Q: What does LDA give for HgMoF6 [#194] (remark: doubtful: it includes the strain energy of another functional's geometry)?
A: The energy difference ΔE with respect to the R-3 phase is 1.76 meV atom⁻¹.